{"formula": "In2Ga4PSb5", "sg": "P3m1", "xc": "r2SCAN", "V/N [Å³/atom]": 29.4}